Calculated properties

formula & symmetry & case & theory & remark & maximum zone-center phonon frequency (no LO-TO splitting) [1/cm] \\
\hline
Fe5BiSe4 & Immm & - & PET-OMat-S (machine-learned potential) & not the ground state; without LO-TO splitting & 237 \\
CoNi2Cu2 & P-3m1 & - & EAM (force field) & without LO-TO splitting & 297 \\
PuSi & F-43m & - & PBEsol & not the ground state; without LO-TO splitting & 240 \\
C4H4O2 & P-1 & under an applied pressure of 2 GPa & rVV10 & without LO-TO splitting & 3045 \\